formula	case	theory	remark	minimum Si–O bond length [Å]	distance from Si to its farthest bonded O neighbor [Å]	internuclear distance of the silicon-fluorine bond [Å]	distance from surface Si to the bonded N atom of the adsorbate [Å]
amorphous SiO2 with 4.1 F per nm²	surface Si atom (bonded to 3 O and F, and to N of the adsorbate; 0.9 Å below the adsorbate-free surface's top heavy atom) beside intact adsorbed Mo(NtBu)2(NMe2)2, coverage 0.69 per nm²	r2SCAN+rVV10	one small patch, and a learned potential made the glass; the surface is metastable, as it has a lower form	1.66	1.75	1.67	1.93